DFT results

Task: estimate the r²SCAN result for potassium trifluorostannate(II) (Pnma, no. 62).
Answer: bulk modulus K 20 GPa

Q: What does r²SCAN give for Ge3O3N2 (Pbam)?
A: The bulk modulus K is 188 GPa.

Task: estimate the r²SCAN result for Ni2FeO4 (Imma).
Answer: bulk modulus K 200 GPa

Task: estimate the PBEsol result for V2WC3 (P6_3/mmc, no. 194).
Answer: bulk modulus K 349 GPa